* wurtzite AlN [P63mc, #186], H in an interstitial position next to a Ga-for-Al substitution, q = 0, S = 1/2, approximate Cs symmetry: PBEsol on HSE06 geometries (remark: this charge is never the stable one) total spin population on the Al atoms 0.10 electrons, total spin population on the Ga atoms 0.00 electrons, total spin population on the H atoms 0.49 electrons, total spin population on the N atoms 0.41 electrons